Within AFQMC, ordered InSeTe₀.₅S₀.₅ (space group Cm) (1 + 1 superlattice) is found to have a cohesive energy per atom of 3.051 eV/atom.

Within AFQMC, RbBaP (space group F-43m) is found to have a cohesive energy per atom of 2.814 eV/atom.

Within AFQMC, ordered Mg₀.₅Zn₀.₅O (space group P3m1) (1 + 1 superlattice) is found to have a cohesive energy per atom of 4.453 eV/atom.

delafossite CuInO₂ (space group R-3m) was studied in AFQMC, where its cohesive energy per atom equals 4.322 eV/atom.

HgCN₂ (space group R-3m) was studied in AFQMC, where its cohesive energy per atom equals 3.903 eV/atom.

Within AFQMC, 3R-AgGaO₂ is found to have a cohesive energy per atom of 4.247 eV/atom.

AgAlS₂ (space group P3m1) was studied in AFQMC, where its cohesive energy per atom equals 4.003 eV/atom.